Simulation summary

Compound & Symmetry & Theory & Calculated electronic band gap [eV] \\
\hline
InGa5N6 (indium gallium nitride) & R3 & DFT-PBEsol & 1.36 \\